Ca₃TeSe₂ (P3̄m1) by r²SCAN+SOC -> electrical conductivity per relaxation time σ/τ of the undoped material at 900 K 0.00025 ×10¹⁸ per Ω m s
ZrTl₂S₃ (P2₁/m) by r²SCAN+SOC (remark: The undoped crystal's own electrons and holes change the coefficient by 10 μV/K or more up to 10¹⁸ per cm³ at 900 K, and the second set's often at heavier doping and lower temperature too. Those values hang on the gap, and on giving electrons and holes the same relaxation time. r2SCAN usually makes a gap too narrow. HSE06 gives these bands a gap of 1.31 eV) -> electrical conductivity per relaxation time σ/τ of the undoped material at 600 K 0.00044 ×10¹⁸ per Ω m s, electrical conductivity per relaxation time σ/τ of the undoped material at 900 K 0.020 ×10¹⁸ per Ω m s